Crystal; Case; Functional; Remark; Result
reaction Ni(Me-amd)2* → Ni(CH3NC(CH3)NCH2)(Me-amd)* + H* on Al/Ni-terminated NiAl(110); Me-amd: N,N'-dimethylacetamidinate; RPBE//rev-vdW-DF2; -; "activation barrier relative to the adsorbed reactant 1.54 eV; transition-state energy relative to the gas-phase reactant 0.56 eV"
decomposition of surface-bound SiH3Cl to surface-bound SiH3 and chlorine adatom on Mo(110); -; harmonic transition-state theory on rev-vdW-DF2; "this method missed its lab check on barriers; it probably has a faster way to split; the saddle is mainly another motion than the bond's breaking"; "base-10 logarithm of the forward reaction rate constant in s⁻¹ at 200 °C 8.1; base-10 logarithm of the forward reaction rate constant in s⁻¹ at 300 °C 8.9; base-10 logarithm of the forward reaction rate constant in s⁻¹ at 400 °C 9.4; common logarithm of the rate constant of the back reaction in s⁻¹ per site, at 300 °C and unit coverages 0.4; log10 of the reactive sticking probability at 300 °C 0.0"
gas-phase reaction Si(CH3)3(OCH3) + Si(OH)2(OSiH3)2 → Si(CH3)3(OSi(OH)(OSiH3)2) + CH3OH; "second reactant: a molecular model of a geminal silanol; surface modeled: silica"; transition-state theory with Eckart tunneling on ωB97M-V//ωB97X-D3(BJ); not checked against measurements; "log10 of the per-collision reaction probability at 100 °C in the high-pressure limit -20.6; log10 of the per-collision reaction probability at 200 °C in the high-pressure limit -17.9; log10 of the per-collision reaction probability at 300 °C in the high-pressure limit -16.1; log10 of the per-collision reaction probability at 400 °C in the high-pressure limit -14.9"
bare Rh(111); C atom (bonded to 3 H and C) of intact adsorbed EtCOOH, coverage 1.01 per nm²; PBEsol ΔSCF on r²SCAN+rVV10 geometries; "not checked against measurements; the hole is probably overscreened in this small cell; a charge-transfer final state, so the main line may lie higher"; C 1s binding energy plus adsorbate-free surface work function, minus the 1s binding energy of C bonded to 3 H and C in gaseous propionic acid -0.26 eV